With GGA-PBE, we obtain for Cs5GdS4 [Pmmn] an E_form of -1.34 eV atom⁻¹.

Calculations on Hf2O(PO4)2 [C2/m] with r²SCAN yield an E_form of -3.12 eV atom⁻¹.